Computed values

tetragonal NiPt2Zn (P4/mmm) by rSCAN (remark: doubtful: the cells may be in different spin or electronic states, so their differences needn't come from the stated change) -> average DOS within approximately ±0.4 eV of the Fermi level 0.894 states/eV per atom
orthorhombic TaNi3 (Pmmn) by r2SCAN meta-GGA -> average DOS within approximately ±0.4 eV of the Fermi level 0.583 states/eV per atom
hexagonal CoPd3 (P63/mmc) by r2SCAN meta-GGA -> average DOS within approximately ±0.4 eV of the Fermi level 1.041 states/eV per atom, spin polarization near the Fermi level -62.46 %, largest on-site spin moment 2.281 μ_B [observed: CoPd3 (phase not stated): ordered moment 1.92 μB (for Co, neutron diffraction)]
rhombohedral Li2WS3 (R-3c) by DFT-LDA -> average DOS within approximately ±0.4 eV of the Fermi level 0.529 states/eV per atom
orthorhombic Rh5Pb (Cmmm) by BEEF-vdW -> average DOS within approximately ±0.4 eV of the Fermi level 1.341 states/eV per atom
orthorhombic NbGeO4 (Cmmm), 1 + 1 superlattice by LDA (VWN) -> average DOS within approximately ±0.4 eV of the Fermi level 0.213 states/eV per atom
tetragonal MoNi3Pd4 (P-4m2) by AM05 -> average DOS within approximately ±0.4 eV of the Fermi level 1.326 states/eV per atom
Hf4WRu (P4/mmm) by AM05 -> average DOS within approximately ±0.4 eV of the Fermi level 1.253 states/eV per atom
orthorhombic Hf2ZrScNb4 (Cmm2), 2 + 2 superlattice by r2SCAN meta-GGA -> average DOS within approximately ±0.4 eV of the Fermi level 1.393 states/eV per atom
cubic Sc2RuLi (Fm-3m) by optB86b-vdW -> average DOS within approximately ±0.4 eV of the Fermi level 0.650 states/eV per atom
orthorhombic ordered Ba0.5Ca0.5Ag2 (Pmmm), 1 + 1 superlattice by v2-sregTM -> average DOS within approximately ±0.4 eV of the Fermi level 0.415 states/eV per atom
BaTiS3 (Pm-3m) by DFT (PBEsol) -> average DOS within approximately ±0.4 eV of the Fermi level 0.269 states/eV per atom